Simulation summary

Al6As5P in #156, neutral missing aluminum atom (site 1 of 6), 36-atom cell, μ_i = μ_i(pure element) / PBE+D3 (remark: doubtful: it includes the strain energy of another functional's geometry) / energy of formation: 3.6 eV